Calculated properties

Compound	System	Theory	Remark	Trap energy above the valence band of 1L WS₂, +1/-1 transition [eV]
interstitial H near the interface of amorphous HfO2 on monolayer WS2	4.3 Å into the amorphous HfO2 from interface 1, bonded to 1 Hf + 1 O at charge +1, bonded to 2 Hf at charge -1	HISS	one site in one model; one charge is only metastable; its depth differs with its charge; the same calculation in HSE06 missed its lab check	2.50